Task: estimate the PET-MAD-S 1.6+D3(BJ) (machine-learned potential) result for YCsF4 (R-3m).
Answer: C44 26.57 GPa, Poisson's ratio (Hill) 0.307, polycrystalline P-wave velocity 4.483 km/s, transverse sound velocity vt of the polycrystalline aggregate 2.365 km/s and Debye temperature from elastic constants 299.4 K

Q: What does DFT-PBEsol give for WGa4 (Immm)?
A: The V/N is 17.1 Å³ per atom.

Task: estimate the DFT-r2SCAN result for TaNbN2 (P-6m2) (remark: doubtful).
Answer: mean density of states in a window of roughly ±0.2 eV centred on EF 0.048 states/eV per atom

Q: What does DFT-PBEsol give for AlRuLa2O6 (P4/mmm) (at p = 5 GPa)?
A: The mean density of states in a window of roughly ±0.2 eV centred on EF is 0.347 states/eV per atom.

Q: What does DFT-PBEsol give for SnAgNi2 (Fm-3m)?
A: The frequency of the lowest Γ-point optical mode (negative values denote imaginary frequencies) is 150.6 1/cm.

Q: What does PBE+D3(BJ) give for ordered In0.75Ga0.25Te0.375Se0.625 (Pm) (under biaxial strain of +1% in the (001) plane)?
A: The strain energy is 1.103 meV atom⁻¹ and the average in-plane stress (tensile positive) is 0.620 GPa.

Q: What does PBE+D3(BJ) give for VInTe4 (P-6m2) (FM state)?
A: The net magnetization is 0.23 μB per atom.

Task: estimate the DFT-PBE result for BaCaTi2O6 (P4/mmm).
Answer: theoretical minimum direct band gap 2.049 eV

Task: estimate the DFT-PBE result for Ni16Os7Sc6 (Fm-3m).
Answer: max. atomic spin moment ms 0.000 Bohr magnetons

Task: estimate the DFT-r2SCAN result for ordered Hf0.5Zr0.5O2 (Pc) (at p = 4 GPa).
Answer: lattice parameter a 5.074 Å, cell parameter along the b axis 5.195 Å, lattice parameter c 5.222 Å, crystal density 8.152 g/cm3, ⟨dNN⟩ 2.067 Å and minimum first-shell coordination distance d_min of O 2.029 Å

Task: estimate the DFT-PBE result for CdZnSi (P-6m2).
Answer: mean density of states in a window of roughly ±0.2 eV centred on EF 0.401 states/eV per atom

Task: estimate the DFT-PBE result for Al2NP (P3m1) (under biaxial strain of +1.5% in the (0001) plane, other dimensions fixed).
Answer: strain energy 5.038 meV atom⁻¹ and average in-plane stress (tensile positive) 3.621 GPa